Calculated properties

Within r2SCAN, Ti2InC MAX phase is found to have a mass per unit volume of 6.16 g/cc, an energy relative to the most stable decomposition products of -42 meV per atom, an atomization energy per atom of 5.64 eV/atom and a N(E_F) of 0.28 per eV per atom. When it is measured, the density is 6.19 g/cm³ (X-ray diffraction).
InSbSe (P2_1/m) was studied in r2SCAN+rVV10, where its bulk modulus equals 29 GPa.
Within DD-RSH-CAM with spin-orbit coupling, PbC2O4 (C2/c) is found to have a calculated DD-RSH-CAM direct–fundamental gap difference E_g,dir − E_g of 0.02 eV.
Cs2SiB4O9 (C2) was studied in r2SCAN, where its depth of the hole polaron level equals 2.76 eV and its E_ST (hole) equals 1.30 eV.
Within HSE06, Cu2InAlSe2S2 (P1) is found to have a cell volume per atom of 21.6 Å^3/atom.
CaSbS2Br (Pnma) was studied in r2SCAN+rVV10, where its net magnetic moment μ equals 0.00 μ_B/atom.
Within r2SCAN, Mg36CoIr17 (P4/mmm) is found to have a formation energy per atom of -0.32 eV/atom.
Within r2SCAN, MnCo3Ga4(112) surface (P4/mmm) (remark: on (112), N next to Mn, H to Co and Mn) is found to have a NH3 dissociation barrier starting from the gas-phase molecule at the r2SCAN level of 0.73 eV, a kinetic barrier to dissociation of surface-bound NH3 with the r2SCAN meta-GGA of 1.47 eV and a DFT-r2SCAN transition-state energy for bond cleavage in NH3 of 0.73 eV.
Within r2SCAN+rVV10, orthorhombic LaScO3 (Pnma) is found to have a mass per unit volume of 5.83 g/cc, an energy relative to the most stable decomposition products of -72 meV per atom and an atomization energy per atom of 7.30 eV/atom. Experiment gives it a density of 5.786 g/cm³ (perovskite, from unit-cell volume).
Within r2SCAN+rVV10, Y5Te7 (C2/m) is found to have a bulk modulus of 55 GPa.
TaRhSi(210) surface (Pnma) was studied in r2SCAN, where its E_surf equals 2.47 J/m2.
BiPd2Te3 (P-3m1) was studied in r2SCAN, where its net magnetic moment μ equals 0.00 μ_B/atom.
The (104) surface of Rh4In3Ga (P4/mmm) was studied in RPBE, where its RPBE molecular adsorption energy of O2 equals -0.84 eV.
Within a search for surface states (r2SCAN+rVV10), MgSb2Te4 (R-3m) is found to have a calculated band gap narrowing due to unoccupied surface states of 0.00 eV, a calculated extension of filled surface states into the gap from the valence band edge of 0.00 eV and a calculated combined extension of occupied and unoccupied surface states into the gap of 0.00 eV.
PbMgO3(01-12) surface (R-3) was studied in r2SCAN, where its E_surf equals 1.19 J/m2.
Within DD-r2SCANH with spin-orbit coupling, Al2Te2Se (Imm2) is found to have a lowest direct band-to-band transition energy minus band gap in DD-r2SCANH of 0.11 eV.
MAB phase Mn2AlB2(151) surface (Cmmm) was studied in r2SCAN, where its E_surf equals 2.27 J/m2.
The (1-10) surface of Na6MgTi3Si2O8(PO4)4 (P1) was studied in r2SCAN+rVV10, where its E_surf equals 0.97 J/m2.
Sr3Ta2O8 (C2/c) was studied in r2SCAN, where its net magnetic moment μ equals 0.00 μ_B/atom.
Within r2SCAN with spin-orbit coupling, rocksalt SnTe is found to have an E_g (r2SCAN+SOC) of 0.14 eV.
Cd3Ga2Te6 (C2) was studied in r2SCAN, where its r2SCAN-calculated ε_inf equals 8.31.
NaNbS2 (P6_3/mmc) was studied in r2SCAN+rVV10, where its calculated energy band gap equals 0.79 eV.
Within HSE06, Bi3InS6 (P2_1/m) is found to have a calculated E_g^dir of 1.78 eV and a calculated fundamental gap including spin–orbit effects of 1.36 eV.
La3ZnSi3(021) surface (Cmcm) was studied in r2SCAN, where its E_surf equals 0.88 J/m2.
Within r2SCAN, orthorhombic InVO4 is found to have a mass per unit volume of 4.69 g/cc, an energy relative to the most stable decomposition products of -44 meV per atom and an atomization energy per atom of 5.35 eV/atom. When InVO4 (phase not stated) is measured, the density is 4.61 g/cm³ (crystalline phase).
The (0001) surface of CsK(ClO4)2 (R-3m) was studied in r2SCAN, where its E_surf equals 0.20 J/m2.
La3Al5O12 garnet (ion: O, by: vacancy, directions: 1) was studied in r2SCAN (on a learned potential's structures, which DFT didn't relax again where its forces were small, with any size correction from that potential's own relaxations), where its activation energy for oxygen migration by the vacancy mechanism along the most favourable path equals 1.27 eV.
Within PBEsol, the (201) surface of Sc2HfSe4 (Cmmm) is found to have an E_vac − E_F of 3.79 eV.
Within r2SCAN, VSe (P6_3/mmc) is found to have a bulk modulus of 84 GPa.
SrCa3Mg4Si8O24 (P2) was studied in r2SCAN, where its bulk modulus equals 118 GPa.
Within r2SCAN, NdCuS2 (P2_1/c) is found to have a mass per unit volume of 5.66 g/cc and an energy relative to the most stable decomposition products of -34 meV per atom.
Within r2SCAN+rVV10, CuHgTe2 (I-42d) is found to have a calculated energy band gap of 0.00 eV.